Simulation summary

Tl2MnCr2Te6 (C2/m) was studied in r2SCAN+rVV10, where its average volume of thallium atoms by Bader partitioning equals 30.6 Å^3, its average volume of manganese atoms by Bader partitioning equals 12.8 Å^3, its average volume of chromium atoms by Bader partitioning equals 12.4 Å^3 and its average volume of tellurium atoms by Bader partitioning equals 37.0 Å^3. monoclinic K₃IrF₇ (Cm, monoclinic) was studied in r²SCAN, where its average volume of potassium atoms by Bader partitioning equals 19.7 Å^3, its average volume of iridium atoms by Bader partitioning equals 12.2 Å^3 and its average volume of fluorine atoms by Bader partitioning equals 15.4 Å^3. monoclinic Cs₂PbPoSe (P2₁/m, monoclinic) was studied in r2SCAN+rVV10, where its average volume of cesium atoms by Bader partitioning equals 41.4 Å^3, its average volume of lead atoms by Bader partitioning equals 32.6 Å^3, its average volume of polonium atoms by Bader partitioning equals 59.6 Å^3 and its average volume of selenium atoms by Bader partitioning equals 45.3 Å^3. Rb2PbRhCl8 (P-1) was studied in r2SCAN+rVV10, where its average volume of rubidium atoms by Bader partitioning equals 27.4 Å^3, its average volume of lead atoms by Bader partitioning equals 22.1 Å^3, its average volume of rhodium atoms by Bader partitioning equals 13.1 Å^3 and its average volume of chlorine atoms by Bader partitioning equals 31.1 Å^3. Cs2AgYF6 (Fm-3m) was studied in r²SCAN, where its average volume of cesium atoms by Bader partitioning equals 34.3 Å^3, its average volume of silver atoms by Bader partitioning equals 19.2 Å^3, its average volume of yttrium atoms by Bader partitioning equals 12.0 Å^3 and its average volume of fluorine atoms by Bader partitioning equals 16.0 Å^3. Within r²SCAN, monoclinic Sr₂ZnGa₃ (Cm, monoclinic) is found to have an average volume of strontium atoms by Bader partitioning of 19.8 Å^3, an average volume of zinc atoms by Bader partitioning of 22.7 Å^3 and an average volume of gallium atoms by Bader partitioning of 26.0 Å^3. Within r2SCAN+U, monoclinic CuMn(SeO₄)₂ (C2/m, monoclinic) is found to have an average volume of copper atoms by Bader partitioning of 10.4 Å^3, an average volume of manganese atoms by Bader partitioning of 10.3 Å^3, an average volume of selenium atoms by Bader partitioning of 7.8 Å^3 and an average volume of oxygen atoms by Bader partitioning of 13.9 Å^3. Within r2SCAN+rVV10, C8H18N4O4 (P21/c) is found to have an average volume of carbon atoms by Bader partitioning of 8.2 Å^3, an average volume of hydrogen atoms by Bader partitioning of 6.0 Å^3, an average volume of oxygen atoms by Bader partitioning of 13.7 Å^3 and an average volume of nitrogen atoms by Bader partitioning of 9.5 Å^3. Within r²SCAN, ZrNi (Pnma) is found to have an average volume of zirconium atoms by Bader partitioning of 14.8 Å^3 and an average volume of nickel atoms by Bader partitioning of 18.3 Å^3. Within r²SCAN, orthorhombic Zr₆Co₅Rh (Cmmm, orthorhombic) is found to have an average volume of zirconium atoms by Bader partitioning of 14.3 Å^3, an average volume of cobalt atoms by Bader partitioning of 18.4 Å^3 and an average volume of rhodium atoms by Bader partitioning of 23.1 Å^3. Within r2SCAN+rVV10, triclinic C₁₇H₁₅N₂O₃P (P-1, triclinic) is found to have an average volume of carbon atoms by Bader partitioning of 11.1 Å^3, an average volume of hydrogen atoms by Bader partitioning of 5.8 Å^3, an average volume of phosphorus atoms by Bader partitioning of 4.4 Å^3, an average volume of oxygen atoms by Bader partitioning of 17.2 Å^3 and an average volume of nitrogen atoms by Bader partitioning of 13.2 Å^3. tetragonal FrNaH₂ (P4/nmm, tetragonal) was studied in r²SCAN, where its average volume of francium atoms by Bader partitioning equals 45.6 Å^3, its average volume of sodium atoms by Bader partitioning equals 10.2 Å^3 and its average volume of hydrogen atoms by Bader partitioning equals 18.9 Å^3. rhombohedral ordered GeTe₀.₂₅Se₀.₇₅ (R3m, rhombohedral) was studied in r2SCAN+rVV10, where its average volume of germanium atoms by Bader partitioning equals 19.8 Å^3, its average volume of tellurium atoms by Bader partitioning equals 31.6 Å^3 and its average volume of selenium atoms by Bader partitioning equals 28.2 Å^3. Within r²SCAN, cubic Sr₂AlRuO₆ (Fm-3m, cubic) is found to have an average volume of strontium atoms by Bader partitioning of 14.9 Å^3, an average volume of aluminum atoms by Bader partitioning of 3.1 Å^3, an average volume of ruthenium atoms by Bader partitioning of 9.4 Å^3 and an average volume of oxygen atoms by Bader partitioning of 11.9 Å^3. Within r²SCAN, hexagonal Sc₃Cu₂Zn₃ (P-62m, hexagonal) is found to have an average volume of scandium atoms by Bader partitioning of 11.6 Å^3, an average volume of copper atoms by Bader partitioning of 19.8 Å^3 and an average volume of zinc atoms by Bader partitioning of 20.9 Å^3. Within r²SCAN, tetragonal ScRuRh₂B (P4/mmm, tetragonal) is found to have an average volume of scandium atoms by Bader partitioning of 10.1 Å^3, an average volume of ruthenium atoms by Bader partitioning of 17.4 Å^3, an average volume of rhodium atoms by Bader partitioning of 17.4 Å^3 and an average volume of boron atoms by Bader partitioning of 6.1 Å^3.